Simulation summary

## trigonal elemental selenium, -1.5% uniaxial deformation along [11-20]
PBE+D3(BJ) results
lowest ω_opt(Γ) (< 0 if imaginary): 126.8 cm^-1

## Pb3Sn2S2Se3 in R3m, No. 160
MACE-MPA-0 (machine-learned potential) results
lowest ω_opt(Γ) (< 0 if imaginary): 29.21 cm^-1